Calculated properties

r²SCAN+U predicts that monoclinic Ag₃Br₂F₆U [C2/m] has a U spin moment magnitude (with SOC) of 0.82 μ_B and a net spin magnetisation including spin-orbit coupling of 0.94 μB per formula unit.
DFT-r2SCAN predicts that monoclinic KNpO₈V₂ [C2/m] has a shortest V–O bond length of 1.61 Å, a shortest Np–O bond length of 2.07 Å and a shortest K–O bond length of 2.83 Å.
DFT-r2SCAN gives tetragonal La₂MgSr [P4mm] a real part of the dielectric function at 633 nm of -10 and an ε″(633 nm) of 16.
DFT-r2SCAN gives tetragonal Co₅Ti₄Y [P4/mmm] a saturation magnetic polarisation Js of 0.33 T and a P(EF) of 62 %.